Crystal & Space group & Theory & Result & experimental value \\
\hline
cubic WRu$_{2}$ & Fd-3m & DFT (PBE) & volumetric mass density 14.27 g/cm³; avg. NN distance r$_{NN}$ 2.658 angstrom; a 7.109 angstrom; W-site bond length averaged over the 16 nearest neighbours 2.980 angstrom & - \\
trigonal BaCa$_{2}$Bi$_{2}$ & P-3m1 & DFT-LDA & volumetric mass density 5.541 g/cm³; avg. NN distance r$_{NN}$ 3.228 angstrom; a 5.167 angstrom; c 8.237 angstrom; Ca-site bond length averaged over the 4 nearest neighbours 3.156 angstrom & - \\
cubic Sn$_{3}$PbTe$_{4}$ & Pm-3m & DFT (PBE) & volumetric mass density 6.635 g/cm³; avg. NN distance r$_{NN}$ 3.226 angstrom; a 6.453 angstrom; Pb-site bond length averaged over the 6 nearest neighbours 3.226 angstrom & - \\
cubic SrZrO$_{3}$ & Pm-3m & DFT (PBEsol) & volumetric mass density 5.333 g/cm³; avg. NN distance r$_{NN}$ 2.238 angstrom; a 4.134 angstrom; Zr-site bond length averaged over the 6 nearest neighbours 2.067 angstrom & density 5.48 g/cm³ (cubic, theoretical (X-ray) density), a = 4.154 Å (cubic perovskite) \\
monoclinic LaP$_{3}$O$_{8}$ & Cm & DFT (PBEsol) & volumetric mass density 4.094 g/cm³; avg. NN distance r$_{NN}$ 1.662 angstrom; a 15.02 angstrom; unit-cell parameter b 3.779 angstrom; c 5.144 angstrom; cell angle beta (conventional cell) 91.44 ° & - \\
Cu2Fe2PAs & P4mm & DFT (PBEsol) & volumetric mass density 8.126 g/cm³; avg. NN distance r$_{NN}$ 2.259 angstrom; a 3.382 angstrom; c 6.159 angstrom; mean radius of the first coordination shell around the iron site 2.616 angstrom & - \\
tetragonal CdCuGe$_{2}$O$_{4}$ & P4mm & rev-vdW-DF2 & volumetric mass density 6.172 g/cm³; avg. NN distance r$_{NN}$ 2.072 angstrom; a 3.174 angstrom; c 10.29 angstrom; Cu-site bond length averaged over the 6 nearest neighbours 2.157 angstrom & - \\
tetragonal Al$_{2}$Sc$_{5}$N$_{7}$ & I-4m2 & DFT (PBEsol) & volumetric mass density 3.410 g/cm³; avg. NN distance r$_{NN}$ 2.024 angstrom; a 3.329 angstrom; c 33.12 angstrom; Al-site bond length averaged over the 4 nearest neighbours 1.945 angstrom & - \\